Task: estimate the r²SCAN, for the best-conducting or the mean polarisation result for trigonal Ba5C24F8 [P-3] (remark: above a zero of ε1 at 1.62 eV that is too damped to count).
Answer: energy ħω_pl of the lowest plasma resonance (highest-conductivity or mean polarisation) 20.19 eV

Task: estimate the r²SCAN, for the best-conducting or the mean polarisation result for trigonal ISiY [P-3m1] (remark: above a zero of ε1 at 2.38 eV that is too damped to count).
Answer: energy ħω_pl of the lowest plasma resonance (highest-conductivity or mean polarisation) 16.09 eV